DFT results

Task: estimate the DFT-r2SCAN result for AlMg6Zn [P-6m2].
Answer: resistivity times mean free path along worst axis 15.7 ×10⁻¹⁶ Ω m²

Q: What does DFT-r2SCAN give for B2Ru3Th [P6/mmm]?
A: The resistivity times mean free path along worst axis is 15.2 ×10⁻¹⁶ Ω m².

Q: What does r2SCAN+U give for AsCuO6Pt [C2/c]?
A: The resistivity times mean free path along worst axis is 66.4 ×10⁻¹⁶ Ω m² and the spin polarisation of current is -100 %.

Task: estimate the DFT-r2SCAN result for Ir7Y3Zn2 [R-3m].
Answer: resistivity times mean free path along worst axis 38.7 ×10⁻¹⁶ Ω m²

Q: What does DFT-r2SCAN give for Co3Pd5 [Cmmm]?
A: The resistivity times mean free path along worst axis is 11.3 ×10⁻¹⁶ Ω m² and the spin polarisation of current is 57 %.

Task: estimate the DFT-r2SCAN result for AlCuIrMg3Y3 [P-6].
Answer: resistivity times mean free path along worst axis 28.7 ×10⁻¹⁶ Ω m²

Q: What does DFT-r2SCAN give for InNi7Sb2 [I4/mmm]?
A: The resistivity times mean free path along worst axis is 16.0 ×10⁻¹⁶ Ω m².

Q: What does DFT-r2SCAN give for AlFe8Nb3 [R3m]?
A: The resistivity times mean free path along worst axis is 21.5 ×10⁻¹⁶ Ω m² and the spin polarisation of current is -15 %.

Q: What does DFT-r2SCAN give for Sc11Mg9Zn4 [Cmmm]?
A: The resistivity times mean free path along worst axis is 33.4 ×10⁻¹⁶ Ω m² and the spin polarisation of current is -1 %.

Task: estimate the r2SCAN+rVV10 result for BaInPRu [P4/nmm].
Answer: resistivity times mean free path along worst axis 179 ×10⁻¹⁶ Ω m²

Q: What does DFT-r2SCAN give for Sc3Mg3In2 [Amm2]?
A: The resistivity times mean free path along worst axis is 80.2 ×10⁻¹⁶ Ω m².

Q: What does DFT-r2SCAN give for Mn5MoTa6 [Cmmm]?
A: The resistivity times mean free path along worst axis is 15.9 ×10⁻¹⁶ Ω m².

Q: What does DFT-r2SCAN give for Mg4NiPd3 [R-3m]?
A: The resistivity times mean free path along worst axis is 8.93 ×10⁻¹⁶ Ω m².

Task: estimate the DFT-r2SCAN result for SnTiZn [Amm2].
Answer: resistivity times mean free path along worst axis 29.9 ×10⁻¹⁶ Ω m²

Task: estimate the DFT-r2SCAN result for PtSn [Pnma].
Answer: resistivity times mean free path along worst axis 23.9 ×10⁻¹⁶ Ω m²

Task: estimate the r2SCAN+rVV10 result for CaCu2Sr [R3m].
Answer: resistivity times mean free path along worst axis 19.0 ×10⁻¹⁶ Ω m²